Relaxed structures from a DFT study of Ti on C's site at the 90° Shockley partial in C (Fd-3m)

They can include metastable forms and reference structures, such as a clean host or a free molecule. Learned potentials proposed many of the starting structures, and made any amorphous part.

The defect in the dipole's cell (C575Ti, charge -2), relaxed in r2SCAN:
576
Lattice="12.3639 -12.4029 0.0097 13.8274 12.4029 -0.0127 0 0 10.0687" pbc="T T T"
C 12.941 -10.568 0.021
C 14.348 -10.038 0.022
C 9.921 -8.527 0.018
C 14.284 -8.493 0.016
C 11.368 -7.992 0.017
C 15.703 -7.963 0.01
C 6.914 -6.468 0.011
C 11.343 -6.44 0.014
C 15.686 -6.439 0.006
C 8.393 -5.933 0.01
C 12.798 -5.925 0.01
C 12.815 -4.38 0.007
C 5.399 -3.851 0.007
C 14.277 -3.876 0.003
C 18.57 -3.942 0.004
C 9.894 -3.844 0.008
C 18.589 -2.43 0.002
C 9.955 -2.289 0.008
C 2.359 -1.815 0.02
C 11.471 -1.79 0.005
C 2.199 -0.248 0.038
C 11.622 -0.244 0.014
C 0.712 0.265 0.024
C 4.984 0.316 0.049
C 13.105 0.26 -0.001
C 13.244 1.807 0.001
C 4.84 1.892 0.009
C 8.997 1.931 0.017
C 19.196 2.195 0.027
C 14.73 2.311 -0.004
C 10.428 2.38 0.004
C 19.262 3.793 0.023
C 10.483 3.906 0.002
C 14.808 3.858 0
C 20.768 4.334 0.032
C 11.928 4.4 0
C 16.295 4.36 0.001
C 11.95 5.934 0
C 16.314 5.919 0.002
C 9.075 6.442 0.004
C 13.395 6.445 0
C 17.787 6.437 0.006
C 9.066 7.951 0.013
C 13.376 7.988 0
C 17.765 8.005 0.001
C 10.49 8.475 -0.009
C 14.817 8.507 0.001
C 14.753 10.054 0.002
C 11.844 10.545 -0.009
C 20.007 -1.972 0.06
C 8.773 0.448 0.173
C 20.297 -0.512 0.273
C 7.274 0.458 0.843
C 21.675 -0.468 0.86
C 6.948 1.945 1.139
C 7.66 -3.818 1.237
C 7.671 -2.236 1.206
C 22.058 -1.88 1.224
C 9.259 -1.741 1.25
C 18.018 -0.376 1.22
C 15.277 0.236 1.234
C 15.431 1.781 1.25
C 8.327 2.478 1.247
C 5.483 4.459 1.229
C 10.774 -10.583 1.282
C 12.193 -10.051 1.282
C 12.118 -8.501 1.277
C 16.429 -8.47 1.262
C 9.143 -8.035 1.281
C 13.55 -7.981 1.273
C 9.139 -6.452 1.272
C 13.526 -6.44 1.269
C 17.839 -6.44 1.251
C 19.28 -5.955 1.259
C 6.178 -5.947 1.275
C 10.606 -5.921 1.272
C 14.967 -5.928 1.265
C 19.28 -4.458 1.266
C 6.167 -4.353 1.263
C 10.618 -4.364 1.269
C 14.983 -4.397 1.262
C 20.708 -3.959 1.298
C 12.099 -3.859 1.267
C 16.427 -3.905 1.257
C 20.684 -2.465 1.321
C 16.478 -2.376 1.253
C 3.129 -2.323 1.278
C 12.165 -2.313 1.266
C 17.911 -1.909 1.252
C 4.589 -1.763 1.286
C 13.651 -1.809 1.259
C 13.786 -0.264 1.251
C 4.44 -0.2 1.346
C 9.513 -0.19 1.311
C 2.898 0.292 1.309
C 10.968 0.283 1.281
C 24.736 0.254 1.264
C 19.624 1.576 1.32
C 11.097 1.834 1.266
C 2.724 1.855 1.273
C 12.558 2.331 1.262
C 16.95 2.269 1.252
C 4.108 2.403 1.262
C 17.021 3.829 1.258
C 21.502 3.837 1.278
C 12.631 3.875 1.259
C 8.346 3.963 1.255
C 18.525 4.325 1.273
C 9.783 4.432 1.259
C 14.096 4.381 1.258
C 9.796 5.944 1.262
C 14.12 5.928 1.259
C 18.531 5.915 1.265
C 15.582 6.441 1.259
C 11.231 6.452 1.258
C 11.214 7.983 1.256
C 15.562 7.995 1.26
C 12.64 8.504 1.259
C 17.018 8.525 1.261
C 12.58 10.047 1.258
C 13.998 10.573 1.259
C 13.854 12.142 1.261
C 19.424 0.092 1.398
Ti 21.598 1.503 1.383
C 7.37 -0.159 2.317
C 6.21 2.471 2.435
C 12.949 -10.565 2.544
C 14.352 -10.034 2.54
C 9.94 -8.502 2.545
C 14.286 -8.492 2.533
C 11.38 -7.976 2.538
C 15.706 -7.967 2.526
C 6.912 -6.469 2.541
C 11.35 -6.432 2.531
C 15.687 -6.442 2.523
C 8.392 -5.929 2.526
C 12.802 -5.92 2.528
C 17.121 -5.939 2.515
C 12.818 -4.379 2.525
C 17.129 -4.431 2.517
C 8.394 -4.343 2.515
C 18.567 -3.964 2.518
C 14.278 -3.874 2.521
C 5.431 -3.822 2.526
C 9.889 -3.837 2.528
C 18.577 -2.482 2.524
C 22.802 -2.351 2.511
C 9.939 -2.278 2.531
C 14.342 -2.334 2.517
C 5.389 -2.223 2.518
C 2.352 -1.817 2.532
C 11.464 -1.786 2.53
C 15.799 -1.842 2.511
C 7.019 -1.7 2.453
C 15.919 -0.292 2.502
C 24.088 -0.251 2.545
C 2.196 -0.246 2.543
C 11.615 -0.242 2.544
C 17.366 0.169 2.471
C 0.723 0.267 2.533
C 13.108 0.261 2.527
C 13.247 1.807 2.52
C 4.815 1.942 2.528
C 8.965 1.881 2.515
C 14.733 2.311 2.515
C 10.413 2.357 2.521
C 19.255 3.79 2.543
C 10.475 3.896 2.518
C 14.81 3.859 2.516
C 6.205 3.968 2.471
C 20.768 4.334 2.52
C 11.925 4.395 2.517
C 16.297 4.361 2.517
C 7.633 4.458 2.506
C 11.947 5.931 2.515
C 16.317 5.923 2.517
C 7.637 5.959 2.514
C 9.079 6.448 2.523
C 13.394 6.444 2.516
C 17.794 6.443 2.52
C 9.071 7.958 2.532
C 13.375 7.987 2.515
C 17.776 8.022 2.517
C 10.488 8.5 2.511
C 14.815 8.507 2.516
C 14.751 10.053 2.517
C 11.842 10.577 2.516
C 10.082 -10.026 2.603
C 19.96 -1.944 2.624
C 8.821 0.318 2.552
C 17.606 1.732 2.555
C 19.17 2.196 2.573
C 5.034 0.445 2.7
C 22.714 0.363 2.719
C 19.638 -0.468 2.906
C 22.621 1.795 2.881
C 6.523 0.454 3.377
C 18.129 -0.456 3.602
C 6.853 1.934 3.67
C 10.841 -10.565 3.831
C 12.232 -10.042 3.824
C 12.13 -8.495 3.801
C 16.429 -8.463 3.789
C 9.173 -7.997 3.801
C 13.557 -7.975 3.794
C 9.141 -6.439 3.79
C 13.53 -6.437 3.788
C 17.844 -6.437 3.771
C 6.176 -5.939 3.791
C 10.609 -5.918 3.789
C 14.97 -5.926 3.783
C 19.284 -5.945 3.781
C 6.165 -4.352 3.785
C 10.62 -4.364 3.785
C 14.985 -4.397 3.78
C 19.288 -4.442 3.787
C 12.101 -3.859 3.784
C 16.429 -3.905 3.775
C 20.722 -3.946 3.807
C 7.655 -3.817 3.773
C 16.478 -2.382 3.772
C 20.711 -2.437 3.834
C 3.12 -2.332 3.785
C 12.168 -2.315 3.783
C 7.664 -2.232 3.753
C 17.911 -1.936 3.757
C 22.088 -1.865 3.772
C 4.558 -1.764 3.782
C 13.653 -1.809 3.777
C 9.22 -1.741 3.81
C 13.788 -0.263 3.78
C 21.982 -0.291 3.786
C 4.292 -0.193 3.844
C 15.267 0.238 3.766
C 2.85 0.286 3.813
C 10.918 0.29 3.816
C 24.804 0.26 3.792
C 20.135 1.716 3.846
C 11.087 1.834 3.785
C 15.418 1.787 3.782
C 2.722 1.86 3.793
C 12.556 2.33 3.778
C 16.924 2.28 3.783
C 4.11 2.42 3.789
C 8.292 2.397 3.757
C 17.014 3.836 3.78
C 8.329 3.927 3.763
C 12.63 3.875 3.776
C 21.535 3.863 3.805
C 18.521 4.336 3.787
C 9.773 4.414 3.774
C 14.096 4.38 3.775
C 5.488 4.457 3.75
C 9.791 5.935 3.776
C 14.12 5.927 3.774
C 18.528 5.92 3.782
C 11.23 6.445 3.771
C 15.581 6.439 3.775
C 11.216 7.976 3.767
C 15.561 7.992 3.774
C 12.644 8.501 3.772
C 17.014 8.521 3.775
C 12.587 10.045 3.771
C 14.009 10.571 3.778
C 13.893 12.141 3.79
C 9.366 -0.194 3.857
C 21.638 2.33 3.876
C 20.504 0.183 3.962
C 6.43 -0.178 4.832
C 17.531 0.188 4.949
C 15.709 -7.958 5.046
C 11.344 -6.436 5.05
C 15.692 -6.433 5.041
C 8.394 -5.925 5.045
C 12.801 -5.922 5.046
C 17.13 -5.928 5.032
C 12.817 -4.378 5.043
C 17.143 -4.41 5.035
C 8.398 -4.349 5.032
C 14.28 -3.872 5.038
C 18.588 -3.925 5.043
C 5.399 -3.849 5.042
C 9.894 -3.842 5.042
C 18.622 -2.397 5.048
C 22.82 -2.41 5.027
C 5.341 -2.294 5.032
C 9.955 -2.288 5.043
C 14.345 -2.33 5.035
C 11.47 -1.789 5.04
C 15.814 -1.836 5.024
C 6.796 -1.725 4.965
C 15.978 -0.293 4.994
C 24.101 -0.277 5.035
C 11.621 -0.243 5.05
C 22.636 0.192 5.035
C 13.103 0.26 5.035
C 17.68 1.735 5.005
C 13.242 1.807 5.038
C 4.842 1.893 5.043
C 14.727 2.312 5.035
C 10.427 2.38 5.037
C 6.213 2.451 4.967
C 19.266 3.811 5.047
C 10.483 3.906 5.035
C 14.808 3.859 5.035
C 6.201 3.957 4.999
C 7.632 4.447 5.019
C 11.928 4.4 5.033
C 16.295 4.363 5.036
C 20.759 4.36 5.049
C 11.95 5.934 5.031
C 16.314 5.92 5.036
C 7.637 5.95 5.026
C 9.077 6.443 5.037
C 13.396 6.445 5.032
C 17.786 6.438 5.038
C 9.071 7.953 5.047
C 13.378 7.986 5.032
C 17.766 8.006 5.035
C 10.497 8.473 5.024
C 14.819 8.506 5.035
C 14.757 10.052 5.037
C 11.855 10.551 5.029
C 12.964 -10.563 5.071
C 14.363 -10.034 5.066
C 9.925 -8.517 5.063
C 14.291 -8.489 5.053
C 11.375 -7.987 5.057
C 6.916 -6.46 5.054
C 20.066 -1.93 5.131
C 2.363 -1.816 5.056
C 2.212 -0.247 5.08
C 0.738 0.265 5.069
C 4.986 0.316 5.084
C 22.37 1.776 5.111
C 8.996 1.931 5.05
C 19.259 2.226 5.059
C 23.84 2.338 5.072
C 8.773 0.448 5.207
C 20.389 -0.452 5.422
C 7.274 0.458 5.877
C 21.897 -0.445 6.141
C 7.671 -2.234 6.24
C 18.078 -0.322 6.247
C 6.949 1.945 6.173
C 10.772 -10.58 6.322
C 12.2 -10.049 6.32
C 12.121 -8.502 6.314
C 16.433 -8.469 6.297
C 9.154 -8.023 6.316
C 13.554 -7.979 6.309
C 9.129 -6.449 6.307
C 13.528 -6.438 6.304
C 17.842 -6.439 6.285
C 19.283 -5.955 6.293
C 6.178 -5.939 6.31
C 10.604 -5.925 6.308
C 14.971 -5.924 6.299
C 19.286 -4.457 6.3
C 10.615 -4.365 6.304
C 14.988 -4.391 6.296
C 6.166 -4.349 6.299
C 20.716 -3.967 6.334
C 12.098 -3.86 6.302
C 16.437 -3.895 6.291
C 7.659 -3.815 6.272
C 16.493 -2.358 6.285
C 3.131 -2.324 6.314
C 12.164 -2.314 6.3
C 17.941 -1.884 6.288
C 22.109 -1.943 6.288
C 4.591 -1.762 6.321
C 13.651 -1.809 6.293
C 9.259 -1.74 6.284
C 13.786 -0.264 6.285
C 9.512 -0.189 6.345
C 15.281 0.239 6.267
C 24.754 0.247 6.298
C 2.907 0.291 6.347
C 10.966 0.283 6.315
C 11.095 1.834 6.301
C 15.435 1.783 6.284
C 2.735 1.857 6.31
C 21.546 2.227 6.323
C 12.556 2.332 6.296
C 16.967 2.272 6.285
C 4.115 2.404 6.298
C 8.327 2.477 6.281
C 17.026 3.832 6.292
C 21.493 3.824 6.309
C 12.63 3.875 6.293
C 8.347 3.962 6.289
C 18.527 4.334 6.308
C 9.783 4.429 6.292
C 14.096 4.382 6.292
C 5.486 4.46 6.264
C 9.797 5.94 6.295
C 14.12 5.927 6.292
C 18.53 5.92 6.3
C 11.233 6.445 6.29
C 15.582 6.441 6.294
C 11.22 7.97 6.289
C 15.563 7.994 6.294
C 12.645 8.496 6.29
C 17.019 8.525 6.295
C 12.588 10.036 6.288
C 14.003 10.568 6.294
C 13.867 12.139 6.301
C 20.708 -2.472 6.366
C 4.443 -0.2 6.383
C 19.891 1.695 6.363
C 19.53 0.153 6.475
C 7.37 -0.159 7.352
C 17.121 -5.94 7.548
C 17.13 -4.431 7.549
C 18.567 -3.967 7.549
C 14.342 -2.333 7.548
C 15.803 -1.837 7.541
C 7.019 -1.699 7.488
C 15.928 -0.287 7.527
C 24.041 -0.291 7.521
C 17.386 0.182 7.495
C 22.482 0.196 7.454
C 22.334 1.765 7.523
C 8.965 1.88 7.55
C 14.732 2.311 7.546
C 6.211 2.47 7.471
C 14.81 3.859 7.549
C 6.205 3.966 7.505
C 7.633 4.455 7.539
C 7.637 5.954 7.548
C 13.377 7.983 7.55
C 10.495 8.468 7.55
C 11.844 10.548 7.543
C 12.955 -10.566 7.57
C 14.357 -10.035 7.571
C 9.914 -8.528 7.57
C 14.287 -8.493 7.566
C 11.369 -7.994 7.569
C 15.707 -7.968 7.56
C 6.916 -6.466 7.57
C 11.341 -6.442 7.565
C 15.688 -6.443 7.556
C 8.391 -5.926 7.562
C 12.799 -5.926 7.562
C 12.815 -4.381 7.558
C 8.393 -4.342 7.55
C 14.278 -3.875 7.554
C 5.431 -3.819 7.561
C 9.888 -3.837 7.562
C 18.579 -2.484 7.553
C 22.816 -2.41 7.55
C 9.939 -2.278 7.565
C 5.389 -2.222 7.553
C 2.353 -1.818 7.568
C 11.464 -1.786 7.564
C 2.197 -0.248 7.58
C 11.615 -0.242 7.577
C 0.723 0.263 7.566
C 8.82 0.318 7.587
C 13.107 0.261 7.559
C 17.64 1.733 7.564
C 13.245 1.808 7.552
C 4.818 1.942 7.563
C 19.245 2.229 7.612
C 23.819 2.322 7.551
C 10.412 2.357 7.556
C 19.259 3.808 7.588
C 10.474 3.895 7.552
C 20.758 4.345 7.572
C 11.925 4.393 7.551
C 16.298 4.362 7.551
C 11.948 5.927 7.55
C 16.317 5.923 7.551
C 9.079 6.438 7.557
C 13.395 6.441 7.551
C 17.794 6.444 7.556
C 9.072 7.941 7.567
C 17.776 8.023 7.552
C 14.816 8.504 7.551
C 14.752 10.05 7.552
C 19.96 -1.954 7.652
C 5.035 0.444 7.736
C 19.627 -0.466 7.923
C 6.523 0.453 8.413
C 18.121 -0.461 8.628
C 21.926 -0.337 8.711
C 6.853 1.933 8.706
C 10.803 -10.584 8.811
C 12.21 -10.054 8.815
C 12.119 -8.505 8.825
C 16.428 -8.465 8.823
C 9.164 -8.014 8.831
C 13.55 -7.982 8.824
C 9.136 -6.447 8.823
C 13.525 -6.442 8.82
C 17.841 -6.442 8.804
C 19.281 -5.952 8.814
C 6.176 -5.94 8.826
C 10.605 -5.924 8.822
C 14.966 -5.93 8.815
C 19.281 -4.454 8.818
C 6.165 -4.353 8.816
C 10.618 -4.367 8.819
C 14.982 -4.4 8.812
C 20.715 -3.964 8.835
C 12.1 -3.861 8.817
C 16.424 -3.91 8.806
C 7.655 -3.817 8.808
C 16.471 -2.385 8.8
C 3.119 -2.332 8.82
C 12.168 -2.316 8.816
C 7.664 -2.232 8.788
C 17.9 -1.944 8.782
C 22.073 -1.899 8.788
C 4.558 -1.764 8.817
C 13.653 -1.81 8.809
C 9.22 -1.741 8.844
C 13.788 -0.263 8.81
C 15.268 0.238 8.793
C 24.74 0.244 8.799
C 2.848 0.285 8.847
C 11.087 1.834 8.82
C 15.42 1.786 8.802
C 2.72 1.858 8.825
C 12.556 2.329 8.812
C 16.928 2.278 8.799
C 21.612 2.285 8.804
C 4.109 2.418 8.823
C 8.292 2.396 8.792
C 17.015 3.836 8.811
C 21.53 3.84 8.828
C 8.329 3.925 8.799
C 12.63 3.874 8.81
C 18.521 4.337 8.831
C 9.773 4.411 8.809
C 14.096 4.38 8.809
C 5.486 4.454 8.784
C 9.79 5.931 8.813
C 14.12 5.926 8.81
C 18.528 5.92 8.819
C 11.231 6.439 8.808
C 15.581 6.438 8.811
C 11.217 7.964 8.807
C 15.56 7.991 8.81
C 12.643 8.495 8.807
C 17.014 8.52 8.81
C 12.585 10.036 8.805
C 14.002 10.567 8.809
C 13.862 12.135 8.803
C 20.693 -2.466 8.859
C 4.291 -0.193 8.879
C 9.366 -0.194 8.891
C 10.918 0.29 8.85
C 20.116 1.708 8.884
C 20.46 0.163 8.951
C 6.43 -0.179 9.867
C 22.622 0.173 9.919
C 22.551 1.712 9.851
C 6.795 -1.726 9.999
C 15.969 -0.298 10.023
C 17.503 0.174 9.982
C 17.648 1.729 10.019
C 6.211 2.451 10.002
C 6.2 3.956 10.034
C 10.044 -10.077 10.052
C 17.122 -5.936 10.065
C 8.398 -4.354 10.065
C 17.132 -4.423 10.067
C 22.805 -2.409 10.059
C 5.341 -2.295 10.066
C 14.342 -2.333 10.067
C 15.807 -1.842 10.056
C 24.067 -0.305 10.054
C 7.631 4.446 10.054
C 7.635 5.949 10.061
